{"formula": "zinc blende Si0.5Ge0.5", "sg": "F-43m", "xc": "r²SCAN", "electron effective mass [mₑ]": 0.27}
{"formula": "2H delafossite YCuO2", "case": "biaxial ε_∥ = -4.5%, (0001) plane", "xc": "vdW-DF-cx", "computed band gap [eV]": 2.58, "measured": "unstrained YCuO2 (phase not stated): optical gap 3.5 eV"}
{"formula": "BaPAs", "sg": "P21/m", "xc": "LDA", "remark": "doubtful: it includes the strain energy of another functional's geometry", "E_form [eV atom⁻¹]": -0.78}
{"formula": "rhombohedral Ta2CoAl3", "sg": "R-3m", "xc": "SevenNet-l3i5 (machine-learned potential)", "bulk modulus [GPa]": 169}
{"formula": "cubic Co4P6N12S", "sg": "I-43m", "xc": "HSE", "remark": "not the ground state", "crystallographic density D_x [g cm⁻³]": 3.768, "⟨d_NN⟩ [angstrom]": 1.727, "lattice parameter a [angstrom]": 8.183, "mean distance d_avg of the 3 nearest atoms from the Co site [angstrom]": 2.030}
{"formula": "tetragonal CoPd4Zn", "sg": "P4/mmm", "xc": "rVV10", "electronic DOS in a window of about ±0.2 eV centered on the Fermi energy [states/eV per atom]": 0.827, "spin polarization around the Fermi energy [%]": -57.50, "Voigt–Reuss–Hill shear modulus [GPa]": 53.22, "Young's modulus (Voigt–Reuss–Hill average) [GPa]": 143.5, "c11 [GPa]": 232.1, "c12 [GPa]": 91.83}
{"formula": "monoclinic C4H10", "sg": "P21/c", "case": "pressurized to 1 GPa", "xc": "SCC-DFTB+LJ (tight binding)", "remark": "doubtful", "electron effective mass [mₑ]": 1.11}
{"formula": "tetragonal SrRhHgGa2", "sg": "P4/mmm", "case": "fixed SrCoHgGa2 cell", "xc": "WC", "electronic DOS in a window of about ±0.2 eV centered on the Fermi energy [states/eV per atom]": 0.491}
{"formula": "tetragonal NpIr2Si2", "sg": "P4/nmm", "case": "uniaxial strain ε = +1.5% along [001]", "xc": "GGA-PBEsol", "remark": "not the ground state", "average Poisson strain [%]": -0.516}
{"formula": "rhombohedral Hg2Zn5S4Se3", "sg": "R3m", "xc": "Stillinger-Weber (force field)", "bulk modulus [GPa]": 75}
{"formula": "HfTi3N2", "sg": "P4mm", "xc": "HSE", "E_form [eV atom⁻¹]": -1.27}
{"formula": "HgSnBi2", "sg": "P4/mmm", "xc": "HSE", "remark": "doubtful: it includes the strain energy of another functional's geometry", "E_form [eV atom⁻¹]": 0.13}